Calculated properties

Q: What does DFT-HSE06 give for hexagonal SnCoO<sub>2</sub> (P6<sub>3</sub>/mmc, hexagonal)?
A: The volume is 12.1 Å³/atom.